Simulation summary

| Compound | Symmetry | System | Theory | Remark | Result |
|---|---|---|---|---|---|
| MgAl2 | P-3m1 | (0001) surface, 14.3 Å film | LDA | - | density of states N(E) averaged over approximately EF ± 0.2 eV 0.406 states/eV per atom |
| layered LiMoO2 | R-3m | - | revPBE | - | density of states N(E) averaged over approximately EF ± 0.2 eV 0.245 states/eV per atom; average band velocity magnitude at EF 6.595 10⁵ m/s |
| Ru5Rh2 | #12 | (100) surface, 8.8 Å thick film | GGA-PBEsol | - | density of states N(E) averaged over approximately EF ± 0.2 eV 1.269 states/eV per atom |
| ordered Sn0.5Ge0.5Se2 | #10 | two-dimensional crystal, number of layers: 2 | LDA | doubtful | density of states N(E) averaged over approximately EF ± 0.2 eV 0.143 states/eV per atom |
| TaSiC2 | #186 | - | GGA-PBE | - | density of states N(E) averaged over approximately EF ± 0.2 eV 0.367 states/eV per atom; Hill shear modulus 96.40 GPa; modulus of elasticity (Hill average) 248.9 GPa; c11 374.8 GPa; c12 111.8 GPa; c13 104.7 GPa |
| ordered Hf1.5Ti0.5N | #38 | (010) surface, 7.5 Å thick film | GGA-PBEsol | - | density of states N(E) averaged over approximately EF ± 0.2 eV 0.856 states/eV per atom |
| TiNbO4 | #65 | - | LDA | - | density of states N(E) averaged over approximately EF ± 0.2 eV 0.570 states/eV per atom |
| BeNi | - | (110) thin film, ~11 Å thick, outermost Be replaced by Zn | GGA-PBEsol | - | density of states N(E) averaged over approximately EF ± 0.2 eV 0.308 states/eV per atom |
| Na2CuO2 | #71 | - | GGA-PBE | - | density of states N(E) averaged over approximately EF ± 0.2 eV 0.153 states/eV per atom; degree of spin polarisation around EF -1.95 %; maximum site-projected spin moment 0.494 μ_B |
| CrTiN2 | #123 | (110) surface, 6.2 Å thick film | GGA-PBEsol | - | density of states N(E) averaged over approximately EF ± 0.2 eV 0.515 states/eV per atom; degree of spin polarisation around EF 42.83 %; maximum site-projected spin moment 2.684 μ_B |
| WGeSi | #12 | (100) surface, 8.3 Å thick film | GGA-PBE | - | density of states N(E) averaged over approximately EF ± 0.2 eV 0.524 states/eV per atom |
| Ru2IrCo | #139 | (100) surface, 7.4 Å thick film | LDA | - | density of states N(E) averaged over approximately EF ± 0.2 eV 1.557 states/eV per atom |
| molybdenum | #229 | (001) surface, 7.8 Å thick film | r2SCAN+rVV10 | - | density of states N(E) averaged over approximately EF ± 0.2 eV 1.309 states/eV per atom |
| ordered Hf0.25Zr0.75 | #187 | (11-20) surface, 9.5 Å thick film | GGA-PBE | doubtful | density of states N(E) averaged over approximately EF ± 0.2 eV 0.912 states/eV per atom |
| beta-Sn | I41/amd | (110) surface, 8.4 Å film | LDA | - | density of states N(E) averaged over approximately EF ± 0.2 eV 0.719 states/eV per atom |
| CaPd2P2 | #139 | (100) surface, 4.1 Å thick film | r2SCAN+rVV10 | doubtful | density of states N(E) averaged over approximately EF ± 0.2 eV 0.180 states/eV per atom |